Calculated properties

r2SCAN run on TcPt8 (I4/mmm) finished: calculated E_gap = 0.00 eV
r2SCAN run on Ba(BH4)2 (No. 225) finished: net magnetic moment μ = 0.00 Bohr magnetons per atom
r2SCAN+rVV10, harmonic run on Ge19Sb4I4 (No. 218), element: Sb finished: r2SCAN-calculated lowest optical vibrational frequency at Γ (minus sign for imaginary modes) = 56 1/cm, highest zone-centre mode frequency from r²SCAN, neglecting LO–TO splitting = 278 1/cm, min. cell-doubling phonon freq. (r2SCAN, imaginary as negative) = 41 1/cm, max. imag. phonon freq. (r2SCAN, listed as negative, 0 if none) = 0 1/cm, ω_max (r2SCAN) = 280 1/cm, first moment of the normalized r2SCAN phonon density of states = 158 1/cm
r2SCAN run on NaBaAlH6 (F-43m) finished: volume = 12.6 Å³/atom
r2SCAN+rVV10 run on LiSrN (No. 129) finished: lowest zone-center optical phonon frequency = 104 1/cm, highest Γ-point phonon frequency including LO–TO splitting = 565 1/cm, mean polar phonon frequency = 184 1/cm
r2SCAN, for the best-conducting or the mean polarisation run on MgNiSb (No. 62) finished: lowest plasmon energy (best-conducting or mean polarization) = 15.76 eV
PET-OMAD run on ScNi4H4 (No. 87) finished: temperature derivative of pressure at constant volume and 300 K from a machine-learned interatomic potential = 9.75 MPa/K
r2SCAN run on RbLaPdO3 (C2/m) finished: volume = 16.9 Å³/atom
the Bethe-Salpeter equation (on r2SCAN's bands) run on Rb2CaCl4 (No. 139) finished: Bethe-Salpeter binding energy Eb of the first singlet exciton = 1.234 eV, energy of the first bright exciton relative to the lowest singlet exciton = 0.000 meV, energy difference ΔE between the first non-dark singlet state and the lowest singlet state = 0.000 meV, total oscillator strength of the lowest bright exciton = 4.49 per nm³, first bright exciton's oscillator strength in its most strongly absorbed polarisation = 6.7 per nm³, energy of the lowest singlet exciton relative to the lowest triplet = 185.6 meV
r2SCAN run on LiMgIn4 (No. 123) finished: solar absorptance of a flat surface = 14 %, Q_LSP (−ε′/ε″) at 300 nm = 2.91, R(300 nm) = 82 %, visible light transmittance of a film 10 nm thick = 17 %
r2SCAN+rVV10 run on CsInS2 (No. 15) finished: volume = 33.4 Å³/atom
r2SCAN run on ThVB4 (No. 55) finished: volume = 11.0 Å³/atom
r2SCAN run on ThC4 (No. 12) finished: density = 7.63 g/cm3, decomposition energy ΔEd (compound minus competing phases) = 495 meV atom⁻¹, cohesive energy = 7.02 eV per atom, density of states at the Fermi energy = 0.28 per eV per atom
a calculation of effective masses (r2SCAN on HSE06's structure, without spin-orbit coupling) run on Na5AlS4 (No. 111) finished: average hole effective mass = 2.90 m₀, electron effective mass for density of states calculations = 0.35 m₀, smallest principal value of the conduction-band effective mass tensor = 0.35 m₀, maximum directional electron effective mass = 0.36 m₀, energy separation to the next conduction band at the CBM = 1.50 eV, hole DOS mass = 4.77 m₀
r2SCAN+rVV10 run on Cs3PdClF4 (No. 63) finished: net magnetic moment μ = 0.00 Bohr magnetons per atom
r2SCAN run on LiBeSi2P (P3m1) finished: calculated E_gap = 0.00 eV
r2SCAN+D4 run on ZnMoTeO6 (P21212) (remark: without LO-TO splitting) finished: highest-frequency Γ mode without LO–TO splitting = 980 1/cm
r2SCAN run on TlVO2F2 (No. 4) finished: density = 5.72 g/cm3, decomposition energy ΔEd (compound minus competing phases) = 5 meV atom⁻¹, cohesive energy = 4.83 eV per atom
r2SCAN run on K2Cu3Se3 (P-62m) finished: volume = 27.0 Å³/atom
r2SCAN, averaged at 300 K run on AuCrS4 (No. 10) finished: average hole effective mass = 0.57 m₀
r2SCAN+rVV10 run on K2InAlTe4 (I-42m) finished: density = 4.61 g/cm3, decomposition energy ΔEd (compound minus competing phases) = 3 meV atom⁻¹, cohesive energy = 3.20 eV per atom
HSE06 run on NaLi3S2 (P21/m) finished: calculated E_gap = 4.74 eV
r2SCAN+rVV10 run on Cs3Zr4Se8 (No. 6) finished: majority-minus-minority spin polarisation of the current = 0.0 %, RMS Fermi velocity vF,rms = 4.02 10⁵ m/s, lowest intraband plasma frequency over all polarization directions = 0.20 eV, resistivity scaling figure of merit ρ0 × λ = 42.0 10⁻¹⁶ Ω m², ρ0λ along the optimal transport axis = 19.9 10⁻¹⁶ Ω m², ħω_p (largest principal component) = 3.31 eV
r2SCAN run on HfTiTcB2 (Pmc21) finished: volume = 12.0 Å³/atom